First-principles data

formula & case & functional & remark & lowest-energy removal cost among the sites examined, any ligands taken off the surface [eV] \\
\hline
Si(100)-(2×1) passivated with one Cl per dimer atom, in which 5.1 Cl/nm² have been swapped for F & removal of one surface atom as SiF(g), A = 1.18 nm² per surface cell & RPBE//r2SCAN+rVV10 & not checked against measurements; an upper bound & 5.16 \\
initially clean m-HfO₂(1̄11) with an adsorbed HCl density of 5.3 × 10¹⁴ cm⁻² & removal of one surface atom as HfCl4(g), A = 1.31 nm² per surface cell & rev-vdW-DF2//r2SCAN+rVV10 & not checked against measurements; a rebuilt layer, which a real surface needn't reach; an upper bound & 4.97 \\